Simulation summary

SnTa (P2_13) by r2SCAN+SOC -> volume 20 Å³ per atom
Ni3CrS4 (P-43m) by PBEsol -> volume 17 Å³ per atom
Fe4Ir3 (I4/mmm) by r²SCAN (remark: doubtful) -> volume 13 Å³ per atom
FeSr2O3 (Immm) by PBEsol (remark: doubtful) -> volume 14 Å³ per atom
Al6PtSr (P4/mmm) by PBEsol -> volume 20 Å³ per atom
Sn2GaZr5 (I4/mcm) by SevenNet-l3i5 (machine-learned potential) -> volume 22 Å³ per atom
FeNb5 (C2/m) by HSE12s (remark: doubtful) -> volume 17 Å³ per atom
Ti3Sc (Pmmn) by PET-OMat-S (machine-learned potential) -> volume 19 Å³ per atom
Cd2Zn2STe3 (Cmm2) by PET-OMat-S (machine-learned potential) -> volume 30 Å³ per atom
MgCd2O3 (Cc) by PET-OMAD-S (machine-learned potential) -> volume 15 Å³ per atom
Fe4PtNi3 (R3m) by r²SCAN -> volume 12 Å³ per atom
ordered Hg0.75Zn0.25Te (R3m) by r²SCAN -> volume 34 Å³ per atom